Calculations on a neutral V_Co center in trigonal RaCo₂F₆ in #162 (27-atom simulation cell, with respect to the elemental phases) with PBEsol yield a formation energy of 0.18 eV.

With HSE06, we obtain for a neutral Hg vacancy (next to 2 S and 2 Se) in Hg2Zn5S6Se in P1 (28-atom cell, from the pure elements) (remark: doubtful: it includes the strain energy of another functional's geometry) a formation energy of 2.20 eV.

Calculations on a neutral V_N center (next to 4 Hf and 2 Mg) in cubic MgHf₃N₄ in #221 (32-atom simulation cell, with respect to the elemental phases) with r2SCAN (remark: doubtful) yield a formation energy of 4.45 eV.

Calculations on a neutral Oᵢ center in tetragonal Mg₂Pt₆B in #123 (36-atom simulation cell, with respect to the elemental phases) with PBEsol yield a formation energy of -0.14 eV.